Calculated properties

CaCu3Ga5 (Cmcm); DFT-r2SCAN; Im ε_inter at ħω = 0.5 eV 74; Im ε_inter at ħω = 0.75 eV 53; Im ε_inter at ħω = 1 eV 50; Im ε_inter at ħω = 1.25 eV 39; Im ε_inter at ħω = 1.5 eV 37; Im ε_inter at ħω = 2 eV 29
Pd3Tl2Se2 (R-3m); DFT-r2SCAN; Im ε_inter at ħω = 0.5 eV 34; Im ε_inter at ħω = 0.75 eV 26; Im ε_inter at ħω = 1 eV 31; Im ε_inter at ħω = 1.25 eV 22; Im ε_inter at ħω = 1.5 eV 13; Im ε_inter at ħω = 2 eV 9.4
Hf2ZrTaN (P4/mmm); DFT-r2SCAN; Im ε_inter at ħω = 0.5 eV 24; Im ε_inter at ħω = 0.75 eV 25; Im ε_inter at ħω = 1 eV 28; Im ε_inter at ħω = 1.25 eV 30; Im ε_inter at ħω = 1.5 eV 33; Im ε_inter at ħω = 2 eV 19
Ti2Pt3Cu4 (C2/m); DFT-r2SCAN; Im ε_inter at ħω = 3 eV 21; Im ε_inter at ħω = 5 eV 7.8
SrCa2LaAu4 (R-3m); DFT-r2SCAN; Im ε_inter at ħω = 0.5 eV 94; Im ε_inter at ħω = 0.75 eV 32; Im ε_inter at ħω = 1 eV 16; Im ε_inter at ħω = 1.25 eV 9.3; Im ε_inter at ħω = 1.5 eV 7.3; Im ε_inter at ħω = 2 eV 5.9
La4Sn2O (I4/mmm); DFT-r2SCAN; Im ε_inter at ħω = 0.5 eV 24; Im ε_inter at ħω = 0.75 eV 25; Im ε_inter at ħω = 1 eV 17; Im ε_inter at ħω = 1.25 eV 19; Im ε_inter at ħω = 1.5 eV 17; Im ε_inter at ħω = 2 eV 12
Zr2RuAl3 (R-3m); DFT-r2SCAN; Im ε_inter at ħω = 0.5 eV 80; Im ε_inter at ħω = 0.75 eV 55; Im ε_inter at ħω = 1 eV 44; Im ε_inter at ħω = 1.25 eV 34; Im ε_inter at ħω = 1.5 eV 26; Im ε_inter at ħω = 2 eV 19
Ta5Mo4Mn (P4/mmm); DFT-r2SCAN; Im ε_inter at ħω = 0.5 eV 67; Im ε_inter at ħω = 0.75 eV 33; Im ε_inter at ħω = 1 eV 36; Im ε_inter at ħω = 1.25 eV 33; Im ε_inter at ħω = 1.5 eV 21; Im ε_inter at ħω = 2 eV 18
Sc4AsSe2 (Cmcm); DFT-r2SCAN; Im ε_inter at ħω = 0.5 eV 65; Im ε_inter at ħω = 0.75 eV 36; Im ε_inter at ħω = 1 eV 25; Im ε_inter at ħω = 1.25 eV 18; Im ε_inter at ħω = 1.5 eV 14; Im ε_inter at ħω = 2 eV 11
CaMg2Al2 (I4/mmm); DFT-r2SCAN; Im ε_inter at ħω = 3 eV 14; Im ε_inter at ħω = 5 eV 2.9
Cu3Zn2 (R-3m); DFT-r2SCAN; Im ε_inter at ħω = 3 eV 9.6; Im ε_inter at ħω = 5 eV 5.5
L12 LaPb3 (Pm-3m); DFT-r2SCAN; Im ε_inter at ħω = 3 eV 11; Im ε_inter at ħω = 5 eV 5.9
Sc6Pd5In (Immm); DFT-r2SCAN; Im ε_inter at ħω = 3 eV 6.4; Im ε_inter at ħω = 5 eV 12
Ba2ZnBi5 (I4mm); r²SCAN+rVV10; Im ε_inter at ħω = 0.5 eV 76; Im ε_inter at ħω = 0.75 eV 58; Im ε_inter at ħω = 1 eV 49; Im ε_inter at ħω = 1.25 eV 32; Im ε_inter at ħω = 1.5 eV 23; Im ε_inter at ħω = 2 eV 11
TiMn3Ga2C2 (P3m1); DFT-r2SCAN; Im ε_inter at ħω = 0.5 eV 57; Im ε_inter at ħω = 0.75 eV 39; Im ε_inter at ħω = 1 eV 27; Im ε_inter at ħω = 1.25 eV 25; Im ε_inter at ħω = 1.5 eV 25; Im ε_inter at ħω = 2 eV 25
GeTaSe4 (C2/m); r²SCAN+rVV10; Im ε_inter at ħω = 3 eV 6.9; Im ε_inter at ħω = 5 eV 12